the reaction Ta((CH3)3CN)(N(CH3)2)3(NH3)* → Ta((CH3)3CN)(HN(CH3)2)(N(CH3)2)2(NH2)* on N-terminated ε-TaN(10-11) by RPBE//rev-vdW-DF2 (remark: a pose with a barely broken bond is lower; further bonds break past the saddle) => intrinsic activation energy of the surface step, from the adsorbed reactant 1.02 eV
amorphous gallium-zinc oxide (5:1 Ga:Zn), O atom (bonded to 3 Ga; 3.54 Å from the defect) at interstitial H (charge +1; as a hydroxyl; nearest metals Ga at 2.5 Å, Ga at 2.6 Å, Ga at 3.1 Å, Ga at 3.4 Å and Ga at 3.5 Å) by HSE06 on r2SCAN geometries (remark: such values missed their lab check; a learned potential made the glass) => ¹⁷O NMR quadrupolar coupling parameter C_Q 5.97 MHz
OH-terminated α-cristobalite SiO₂(101) with 4.9 single Si-OH groups per nm², band of the rock of CH3 bonded to N (the 3rd highest in wavenumber of 3 such; 3 modes per cell) at the reacting site after the step O-Mo(NMe2)3* → O-MoH(NMe2)2* + MeN=CH2 (earlier: Mo(NMe2)4 binds at O-H and loses NMe2 as HNMe2), 1.6 nm² supercell by PBEsol (remark: not checked against measurements; the product may have lower forms; rough, from few k-points) => in-plane IR intensity per cell (x + y) 10 km/mol
rutile SnO2 [P42/mnm], Tc on Sn's site, net spin 2 μB at charge +1 and 3 μB at charge 0 by r²SCAN (remark: such values missed their lab check) => E(q = +1, R_eq of q = 0) − E(q = +1, R_eq of q = +1) 0.72 eV, mean number of phonons emitted (Huang–Rhys factor) on relaxing in charge state +1 from the charge 0 geometry 12, effective phonon energy at charge +1, +1/0 configuration coordinate 53 meV, E(q = 0, R_eq of q = +1) − E(q = 0, R_eq of q = 0) 0.77 eV, mean number of phonons emitted (Huang–Rhys factor) on relaxing in charge state 0 from the charge +1 geometry 12, effective phonon energy at charge 0, +1/0 configuration coordinate 55 meV